Simulation summary

Compound	Case	Method	Remark	Trap energy E_T − E_V for the +1/0 transition, with respect to the a-InGaZn₄O₇ valence band [eV]
Ga on Hf's site near the interface of amorphous HfO2 on amorphous InGaZn4O7	0.4 Å into the amorphous HfO2 from interface 2, at a site bonded to 7 O	HISS	one site in one model; a metastable level in HSE06; involves a charge at which the stack's own anions bond to each other; the same calculation in HSE06 missed its lab check	2.50